Computed values

According to PET-MAD-S 1.6 (machine-learned potential), a neutral F interstitial in InAlP2 [Cm] (36-atom cell, from the pure elements) has an E_form of -2.83 eV.
According to MACE-MPA-0 (machine-learned potential), the neutral point defect V(O) (10-fold site) in rhombohedral PuCaO4 [R-3m] (24-atom cell, from the pure elements) has an E_form of 0.35 eV.
At the PET-OMat-S (machine-learned potential) level, the neutral point defect V(Si) in hexagonal ordered Ba0.5Ca0.5GaSi [P63/mmc] (36-atom cell, from the pure elements) shows an E_form of 1.32 eV.
At the GGA-PBEsol level, a neutral Mo-on-Pt antisite in Mo6PtNi [P4/mmm] (32-atom cell, from the pure elements) shows an E_form of 2.35 eV.
At the LDA level, the neutral point defect Se(Mo) (site 3 of 4) in a sheet of Mo4TiS8Se2 (30-atom cell, from the pure elements) (remark: doubtful: it includes the strain energy of another functional's geometry) shows an E_form of 5.49 eV.
At the GGA-PBEsol level, a neutral Ca interstitial in Ca4MgS5 [Immm] (30-atom cell, from the pure elements) shows an E_form of 1.93 eV.
According to MACE-MPA-0 (machine-learned potential), the neutral point defect V(I) (next to 2 Zn) in tetragonal ordered Cd0.5Zn0.5I2 [P-4m2] (24-atom cell, from the pure elements) (remark: doubtful: it includes the strain energy of another functional's geometry) has an E_form of 2.16 eV.
According to r²SCAN, a neutral H interstitial in Ti7Co3 [P63mc] (40-atom cell, Ti-rich) has an E_form of -0.45 eV.
At the SevenNet-0 (machine-learned potential) level, the neutral point defect O(i) in tetragonal ZrScMg [P4/nmm] (24-atom cell, from the pure elements) shows an E_form of -4.30 eV.
At the LDA level, a neutral P vacancy (site 3 of 3) in Ga8P6AsSb [Amm2] (32-atom cell, from the pure elements) (remark: doubtful: it includes the strain energy of another functional's geometry) shows an E_form of 3.48 eV.
According to GGA-PBEsol, the neutral point defect H(i) in trigonal IrBaSbO6 [P312] (27-atom cell, from the pure elements) has an E_form of -0.71 eV.
At the GGA-PBEsol level, the neutral point defect V(P) (site 6 of 7) in trigonal Mo2Nb2Ta3P7 [P3m1] (42-atom cell, from the pure elements) shows an E_form of 4.43 eV.
According to N12, a neutral Se-on-Sb antisite (site 2 of 4) in Bi2Sb4Se4Te5 [P1] (30-atom cell, from the pure elements) (remark: doubtful: it includes the strain energy of another functional's geometry) has an E_form of 1.12 eV.
At the r2SCAN+SOC level, the neutral point defect S(Se) (site 1 of 4) in monoclinic Cd6SSe4Te [Cm] (36-atom cell, from the pure elements) (remark: doubtful: it includes the strain energy of another functional's geometry) shows an E_form of -0.10 eV.
At the r²SCAN level, a neutral C vacancy (site 1 of 4) in ZrNb4CrC6 [P2/m] (24-atom cell, from the pure elements) (remark: not the ground state; doubtful) shows an E_form of 0.66 eV.
At the HSE level, the neutral point defect V(Cd) (site 3 of 3) in orthorhombic ordered Cd0.75Zn0.25Se0.5Te0.5 [Pmm2] (32-atom cell, from the pure elements) shows an E_form of 2.86 eV.
According to LDA, the neutral point defect V(La) (next to 2 As, 1 Ge and 3 Te) in triclinic La6Ge2AsTe3 [P-1] (36-atom cell, from the pure elements) (remark: doubtful: it includes the strain energy of another functional's geometry) has an E_form of 4.43 eV.
According to mBEEF, the neutral point defect V(Co) in cubic CoRuMnSi [F-43m] (32-atom cell, from the pure elements) (remark: doubtful: it includes the strain energy of another functional's geometry) has an E_form of 1.77 eV.
At the SevenNet-0 (machine-learned potential) level, the neutral point defect V(Hf) (site 1 of 2) in hexagonal ZnHf4C2Sb [P-6m2] (32-atom cell, from the pure elements) shows an E_form of 3.49 eV.
According to HSE, the neutral point defect V(Ge) (3-fold site) in trigonal Ge2Si5C5 [P3m1] (48-atom cell, from the pure elements) (remark: doubtful: it includes the strain energy of another functional's geometry) has an E_form of 6.31 eV.
According to r2SCAN+SOC, the neutral point defect V(Al) (site 1 of 2) in tetragonal Al3La12Mg [P4/mmm] (32-atom cell, from the pure elements) (remark: doubtful: it includes the strain energy of another functional's geometry) has an E_form of 2.66 eV.
At the LDA level, the neutral point defect Al(As) (site 2 of 4) in orthorhombic ordered Ga0.4Al0.6P0.2As0.8 [Imm2] (30-atom cell, from the pure elements) (remark: doubtful: it includes the strain energy of another functional's geometry) shows an E_form of 3.22 eV.
According to GGA-PBEsol, the neutral point defect Sn(Pd) in orthorhombic SnPdS [Pca21] (24-atom cell, from the pure elements) has an E_form of 1.95 eV.
At the r²SCAN level, the neutral point defect V(Fe) (site 4 of 4) in cubic NiFe15 [Pm-3m] (32-atom cell, Ni-rich) shows an E_form of 2.09 eV.
At the GGA-PBEsol level, a neutral N interstitial in Zr3TiN4 [Cmmm] (32-atom cell, from the pure elements) shows an E_form of 2.59 eV.
According to LDA, the neutral point defect Sn(Ge) (site 2 of 6) in trigonal ordered Sn0.25Ge0.75 [P3m1] (32-atom cell, Sn-rich) has an E_form of 0.22 eV.
At the HSE level, the neutral point defect V(Sb) (site 2 of 6) in triclinic Al3In4AsSb6 [P1] (28-atom cell, from the pure elements) (remark: doubtful: it includes the strain energy of another functional's geometry) shows an E_form of 3.18 eV.
According to r2SCAN+SOC, the neutral point defect V(Pt) in tetragonal Zn4Pt2Sr [P42/mnm] (28-atom cell, from the pure elements) (remark: doubtful: it includes the strain energy of another functional's geometry) has an E_form of 1.89 eV.
According to MS-B86bl, the neutral point defect Zn(i) in trigonal ordered Mg0.5Zn0.5S0.75Te0.25 [P3m1] (32-atom cell, from the pure elements) (remark: doubtful: it includes the strain energy of another functional's geometry) has an E_form of 2.33 eV.
According to r²SCAN, the neutral point defect Si(Mo) in tetragonal ordered W0.5Mo0.5GeSi [P4/mmm] (24-atom cell, from the pure elements) has an E_form of 5.19 eV.
According to PET-OMat-S (machine-learned potential), a neutral Ga-on-In antisite (site 1 of 2) in In4GaTe3Se2 [C2/m] (30-atom cell, from the pure elements) has an E_form of 0.22 eV.
At the r²SCAN level, a neutral Ag interstitial in NaAgC2 [P4/mmm] (32-atom cell, from the pure elements) shows an E_form of 1.24 eV.